1. Sc3AsSe (space group P4/nmm, no. 129): DFT-PBEsol total magnetic moment per atom 0.0 μB/atom
2. BaAlSi (space group P63/mmc): DFT (r2SCAN) total magnetic moment per atom 0.0 μB/atom
3. Fe3Co5 (space group Cmmm): DFT (r2SCAN) total magnetic moment per atom 2.3 μB/atom
4. Mg24IrN15 (space group R-3, no. 148): HSEsol total magnetic moment per atom 0.0 μB/atom
5. Ga8Al8GeSi3Sb8Te4 (space group P222): r2SCAN+rVV10 total magnetic moment per atom 0.0 μB/atom
6. GaAs3O9 (space group C2/c): r2SCAN+U total magnetic moment per atom 0.0 μB/atom
7. GeS2 (space group Fdd2): hybrid DFT (HSE06) total magnetic moment per atom 0.0 μB/atom
8. ZnGeN2 (space group P-4m2): DFT (r2SCAN) total magnetic moment per atom 0.0 μB/atom
9. Cu3MoAsSe3 (space group Pma2, no. 28): DFT (r2SCAN) total magnetic moment per atom 0.0 μB/atom
10. SrPd3O4 (space group Pm-3n, no. 223): r2SCANh total magnetic moment per atom 0.0 μB/atom
11. GdTiTaO6 (space group P21/c): DFT (r2SCAN) total magnetic moment per atom 0.0 μB/atom
12. SrPdSn2O6 (space group Cmmm, no. 65): r2SCAN+rVV10 total magnetic moment per atom 0.0 μB/atom
13. LiLa4Tl3 (space group Im-3m, no. 229): DFT (r2SCAN) total magnetic moment per atom 0.2 μB/atom
14. Y4TiGe3O14 (space group R-3m): DFT (r2SCAN) total magnetic moment per atom 0.0 μB/atom
15. LiMn11Ge11O33(CO3) (space group P1): hybrid DFT (HSE06) (remark: the magnetic order is undecided) total magnetic moment per atom 0.2 μB/atom
16. Na3Ge3TaSi2O14 (space group P1, no. 1): DFT (r2SCAN) total magnetic moment per atom 0.0 μB/atom